* isolated La atom dissolved interstitially in an amorphous Si-rich SiN:H dielectric (H atomic fraction 13%), defect charge +1, ensemble average over cells: DFT-r2SCAN (remark: the glass is a bond-switching model) total magnetization at the diffusion saddle point 0.0 μ_B, closest-atom distance from La in the transition-state configuration for migration 2.17 angstrom, E_strain(TS) of the amorphous host, migration 5.39 eV
* Ru2Al3 (space group I4/mmm), Os2Al3-type structure, in tension along [110], other stresses relaxed: DFT-r2SCAN (remark: past the first instability in r2SCAN) lateral strain ε_lat normal to the plane containing the load axis and [001] at 10% longitudinal tensile strain -1.6 %, lateral strain ε_lat normal to the plane containing the load axis and [001] at 12.5% longitudinal tensile strain -2.0 %, lateral strain ε_lat normal to the plane containing the load axis and [001] at 15% longitudinal tensile strain -2.4 %, lateral strain ε_lat normal to the plane containing the load axis and [001] at 17.5% longitudinal tensile strain -2.7 %, lateral strain ε_lat normal to the plane containing the load axis and [001] at 20% longitudinal tensile strain -3.0 %, lateral strain ε_lat normal to the plane containing the load axis and [001] at 22.5% longitudinal tensile strain -3.2 %
* layered hexagonal (held flat) Zn0.67Mg0.33O with In on 4.17% of the cation sites and compensating vacancies on 2.08% of the cation sites, stress-free, one quasi-random Zn29Mg16In2O48 cell: DFT (LDA) (remark: not checked against measurements) a lattice parameter 3.423 angstrom, lattice constant c 4.305 angstrom
* GaAs (110) surface, otherwise clean, reaction Al(CH3)2* → AlCH3* + CH3* (decomposition of an adsorbed fragment; the group's CH3 moves to a surface Ga atom that is bonded to its site, and its Al atom bonds to a surface As atom that is two bonds from its site) at two bonded surface atoms (Ga-CH3 and As-Al(CH3)2), 1.35 nm² surface cell: HSE06-D3(BJ)//r²SCAN+rVV10 (remark: not checked against measurements; the initial surface has a lower form; the surface rearranged as it relaxed) reaction energy, E(products) − E(reactants) 0.20 eV, reaction energy to the product, at the best site found 0.15 eV
* clean Pt(111), reaction AlMe2(OiPr) → AlMe(OiPr)* + Me* (dissociative adsorption), 1.07 nm² surface cell: RPBE//r²SCAN+rVV10 (remark: r2SCAN+rVV10 missed its lab check on barriers; a higher saddle may lie on the way; a lower path may exist; its electronic state is in doubt; the saddle covers only a later part of the step) transition-state energy relative to an intermediate 0.00 eV, apparent activation energy (TS relative to the separated reactants) -0.66 eV
* germanium (Ge) (space group Fd-3m), ordered alloy with Si substituting for 1 of 32 Ge atoms, charge-neutral Ge31Si cell with I-43m symmetry, under [111] uniaxial tensile stress, remaining stresses zero: DFT-r2SCAN true tensile stress at 1% strain 1.49 GPa, true tensile stress at 2.5% strain 3.75 GPa, true tensile stress at 5% strain 6.97 GPa, true tensile stress at 7.5% strain 9.51 GPa, true tensile stress at 10% strain 11.8 GPa, true tensile stress at 12.5% strain 13.5 GPa
* reaction Al(CH3)3Cl* → Al(CH3)3* + Cl* on Al-terminated D023-ZrAl3(110): rev-vdW-DF2 (remark: this method missed its lab check) activation energy (Ea) relative to the adsorbed reactant state 0.52 eV
* zinc- and tantalum-doped TiO2 anatase (1 Zn and 2 Ta in place of titanium in 16 formula units), energetically most favorable arrangement found, stress-free cell (P-4m2): DFT (LDA) (remark: not checked against measurements) theoretical Eg 1.96 eV
* amorphous In-Zn mixed oxide with a molar In-to-Zn ratio of 1:1, O atom (bonded to 2 In and 2 Zn; 3.95 Å from the defect) at interstitial H (charge -1; as H on metal; nearest metals Zn at 1.6 Å, In at 2.0 Å, In at 2.7 Å, Zn at 2.7 Å and Zn at 2.8 Å): DFT-r2SCAN (remark: such values missed their lab check; a learned potential made the glass; usually not the lowest form at this charge; includes a lasting rearrangement of the glass) electric quadrupole coupling constant C_Q of the O-17 nucleus 2.49 MHz, quadrupolar asymmetry parameter ηQ 0.74
* the reaction Ni(CH2CHCH)(Cp)* → Ni(Cp)* + CH2CHCH* on Al-terminated Ni2Al3(10-11): harmonic transition-state theory on RPBE//rev-vdW-DF2 log10 k_fwd (s⁻¹) at 200 °C 11.2, log10 k_fwd (s⁻¹) at 300 °C 11.5, log10 k_fwd (s⁻¹) at 400 °C 11.7, base-10 logarithm of the per-site reverse rate constant in s⁻¹ at 300 °C and unit coverages 1.8
* TaC (space group Fm-3m), in shear on (111) along [11-2], other stresses relaxed: DFT-r2SCAN minimum eigenvalue of the acoustic tensor at 10.5% shear strain 159.1 GPa
* Mn replacing Al at the coincidence heterointerface of NiAl(110) and the Ta-terminated (0001) face of WC-prototype TaN, areal solute density 1/1.51 nm⁻², commensurate 13:20 surface cells, θ = 16.1°, ε(TaN) = 1.5%, -0.6%: DFT-r2SCAN (remark: not checked against measurements; an idealized interface, with no sites tried inside the TaN) segregation energy at the most stable site, relative to a substitutional site in bulk NiAl (negative = favorable segregation) -0.26 eV
* clean Si(001)-2×1, reaction SiHCl3(g) → SiCl3* + H* (dissociative adsorption) at facing atoms of two dimer rows (bare Si and bare Si), 2.36 nm² cell: rev-vdW-DF2//r²SCAN+rVV10 (remark: r2SCAN+rVV10 missed its lab check on barriers; a bare dimer is flat rather than buckled in some state; a spin crossing wasn't calculated) transition-state energy above the adsorbed reactants 0.87 eV, ΔE‡ relative to separated reactants 0.41 eV, reverse activation barrier Ea,r 2.28 eV, overall reaction barrier, taken as the largest uphill energy difference from any earlier to any later state 0.87 eV
* a-In–Ga–Zn–O with cation ratio In:Ga:Zn = 5:1:3, In atom (neighbours O at 2.06, 2.09, 2.15 and 2.19 Å; H at 1.84 Å; nearest metal Zn at 3.15 Å; 1.84 Å from the defect) at an O vacancy holding two H (charge 0; as two H on metals; the missing O was bonded to 2 In and 2 Zn; nearest metals In at 2.1 Å, Zn at 2.3 Å, In at 2.4 Å, Zn at 2.6 Å and Zn at 3.7 Å): HSE06 on r²SCAN geometries (remark: such values missed their lab check, which had only other elements; a learned potential made the glass) C_Q(¹¹⁵In) -219 MHz, quadrupolar asymmetry parameter ηQ 0.62
* silanol-terminated SiO2(101) in the α-cristobalite structure, αOH = 4.9 OH/nm² (single silanols only), reaction O-SiMe(OMe)2* + O3 → O-Si(OMe)2(OOOMe)* (oxidant's insertion; following O-H* + SiMe(OMe)3 → O-SiMe(OMe)2* + MeOH; the grafted Si is bonded to one O of the surface), 1.63 nm² surface cell: rev-vdW-DF2//r²SCAN+rVV10 (remark: not checked against measurements) adsorption energy before reaction (negative if bound) -0.25 eV
* RuOF4* dissociation to RuOF3* + F* on B/Ru(0001) with 23.6 B atoms/nm², surface cell area 1.02 nm²: harmonic transition-state theory on RPBE//rev-vdW-DF2 (remark: the layer has a lower arrangement that the search missed; the search may have missed a lower arrangement of the layer; may be too fast, as any rise to the separated fragments isn't counted) log10 of the reaction probability per gas-surface collision at 300 °C 0.0
* amorphous phase of InGaZnO4, reaction Ga-O + NH3 → Ga-NH2 + H-O of one molecule with one Ga-O bond, product state of a bond of 1.84 Å taken as typical, attacked Ga having 4 O neighbours, leaving O having 2 Ga and 1 Zn neighbours at 111° and 113° from the bond: r²SCAN+rVV10 (remark: a learned potential made the glass; other bonds change too; the attacked bond doesn't fully break) net charge on the attacked Ga by Bader partitioning 1.91 e, leaving O Bader charge -1.29 e, q_Bader(N of the molecule) -1.39 e, q_Bader(transferred H) 0.60 e
* ZrO2:Er (Pca2₁, 6.25% cation-site substitution, 1.56% of O sites vacant for charge balance), (001)-oriented film at +2% biaxial strain, single Zr30Er2O63 special quasirandom structure, lowest unconstrained polarization-switching path found for 32 formula units: r²SCAN+rVV10 (remark: not checked against measurements; the path passes a structure below both polar states; its saddle is one of uniform reversal) energy barrier to polarisation reversal, ΔEb 11.5 meV per formula unit
* bilayer of BiTeI (Te-Bi-I from the bottom) on BiTeI (I-Bi-Te from the bottom) in AcB CbA stacking, stacking written from the bottom layer up, anion sites capitalized: DFT (LDA) (remark: not checked against measurements) E_VBM − E_vac (top side) -5.565 eV, E_CBM w.r.t. the vacuum above the top surface -4.487 eV
* a-In–Ga–Zn–O with cation ratio In:Ga:Zn = 1:2:1, O atom (neighbours Ga at 1.82 Å (which has 4 O), In at 2.11 Å (5 O), In at 2.18 Å (5 O); 3.09 Å from the defect) at an O vacancy (charge 0; the missing O was bonded to 2 In and 1 Ga; nearest metals Zn at 1.5 Å, Ga at 1.8 Å, In at 2.2 Å, In at 2.4 Å and In at 3.7 Å): HSE06 ΔSCF on r²SCAN geometries (remark: not checked against measurements; a learned potential made the glass) O 1s XPS binding energy shift vs. the mean over O atoms in the defect-free film 0.02 eV
* one adsorbed Ir atom on an Al(110) substrate: DFT-PBEsol (remark: the same calculation in r2SCAN+rVV10 missed its lab check on barriers; the adatom is metastable, as it's lower once it enters or rearranges the surface) ΔE_hop, second easiest direction 2.114 eV, Ea (exchange mechanism, adatom with surface atom) 0.424 eV
* a-In–Ga–Zn–O with cation ratio In:Ga:Zn = 2:3:1, In atom (with a share of the trapped electrons; neighbours O at 2.12, 2.13, 2.15 and 2.16 Å; nearest metal In at 2.84 Å; 2.08 Å from the defect) at an O vacancy (charge 0; the missing O was bonded to 3 In; nearest metals In at 1.4 Å, In at 2.1 Å, In at 2.2 Å, Ga at 3.1 Å and Zn at 3.3 Å): DFT-r2SCAN (remark: such values missed their lab check, which had only other elements; a learned potential made the glass) C_Q(¹¹⁵In) -166 MHz, quadrupolar asymmetry parameter ηQ 0.72
* 4H-silicon carbide, (Ti_Si + P_C) complex, on the quasi-cubic site of C and the quasi-cubic site of Si, net spin 0 μB at charge +1 and 1 μB at charge 0: DD-r²SCAN (remark: such values missed their lab check) E(q = +1, Req of q = 0) − E(q = +1, Req of q = +1) 0.38 eV, Huang–Rhys S of the final charge state +1 after a vertical transition at the geometry of charge state 0 5.6, effective phonon energy ħΩ in charge state +1, along the +1/0 configuration coordinate 60 meV, E(q = 0, Req of q = +1) − E(q = 0, Req of q = 0) 0.38 eV, Huang–Rhys S of the final charge state 0 after a vertical transition at the geometry of charge state +1 5.7, effective phonon energy ħΩ in charge state 0, along the +1/0 configuration coordinate 59 meV
* gas-phase abstraction Ru(MeCp)2 + NH2 → Ru(cyclo[C(CH2)CHCHCHCH])(MeCp) + NH3: transition-state theory with Eckart tunneling on ωB97M-V//ωB97X-D3(BJ) (remark: not checked against measurements) decadic logarithm of the fraction of reactive collisions in the infinite-pressure limit at 100 °C -7.3, decadic logarithm of the fraction of reactive collisions in the infinite-pressure limit at 200 °C -6.8, decadic logarithm of the fraction of reactive collisions in the infinite-pressure limit at 300 °C -6.4, decadic logarithm of the fraction of reactive collisions in the infinite-pressure limit at 400 °C -6.0
* gas-phase dissociative ionization e⁻ + TaCl4(NHMe) → TaCl3(NHMe) + Cl⁺ + 2 e⁻: CCSD(T)//ωB97X-D3(BJ) (remark: not checked against measurements) thermodynamic threshold energy at 0 K 16.77 eV
* the reaction CH3CH(CH3)N* → CH3C(CH3)N* + H* on Ni/Si-terminated NiSi(010) (axes b < a < c): RPBE//rev-vdW-DF2 activation energy (Ea) relative to the adsorbed reactant state 1.08 eV
* N-decorated V_O near the interface between Al2O3 and Al0.25Ga0.75N(0001), 0.8 Å from the Ga-face Al0.25Ga0.75N (0001) interface (interface 1) into the amorphous Al2O3: DFT-r2SCAN (remark: one site in one model; the same calculation in HSE06 missed its lab check) Fermi level position above the Al0.25Ga0.75N VBM where the stable charge state changes between 0 and -1 1.90 eV
* cleavage of the W–O bond by aqueous OH⁻ in the WO2(OH)-OWO2OH cluster model of WO3, 1 M etchant, +4 explicit H2O, hydrolytic cleavage: PBE0-D3(BJ)/SMD//B3LYP-D4 (remark: this method missed its lab check; the change with temperature is unreliable; the metal has fewer neighbors than in many solids, so may react far more easily than its film; the metal may hold too few waters; ωB97M-V's barriers on metals are below measured ones; forms with a further bridge, which can be much lower, were left out) log10(k_Eyring/s⁻¹) per bond at 80 °C with 1 mol/L etchant 5.8
* WCl5 on fluorinated cubic bixbyite Y2O3(111) with F_br at 3.1 nm⁻², not dissociated, surface concentration 0.52E14 cm-2: HSE06-D3//r²SCAN+rVV10 (remark: not checked against measurements) E_ads (negative for stable adsorption) -3.73 eV
* amorphous Ga-Zn mixed oxide with a molar Ga-to-Zn ratio of 2:1, O atom (bonded to 2 Ga and 1 Zn; 3.90 Å from the defect) at interstitial H (charge -1; as a hydroxyl; nearest metals Ga at 2.4 Å, Ga at 2.6 Å, Ga at 2.9 Å, Zn at 3.0 Å and Ga at 3.1 Å): DFT-r2SCAN (remark: such values missed their lab check; a learned potential made the glass; metals trap two of the electrons; the sign means little, as η is near 1) electric quadrupole coupling constant C_Q of the O-17 nucleus 5.38 MHz, quadrupolar asymmetry parameter ηQ 0.93
* the sublimation Cd2(C7H14NS2)4(s) → Cd2(C7H14NS2)4(g) (C7H14NS2 has SMILES CC(C)N(C(=S)[S-])C(C)C), molecular crystal, space group P21/c, 2 formula units per primitive cell: rev-vdW-DF2 (remark: this method missed its lab check on differences between like compounds) ΔZPE of sublimation -4.1 kJ mol⁻¹
* gaseous ZnEt(SMe), name: ethyl(methanethiolato)zinc: binary-encounter-Bethe (BEB) theory on G0W0 levels//ωB97X-D3(BJ) (remark: not checked against measurements) total electron-impact ionization cross section at 10 eV 0.363 Å², total electron-impact ionization cross section at 12 eV 1.26 Å², total electron-impact ionization cross section at 15 eV 3.15 Å², total electron-impact ionization cross section at 20 eV 6.81 Å², total electron-impact ionization cross section at 30 eV 11.9 Å², total electron-impact ionization cross section at 50 eV 15.8 Å²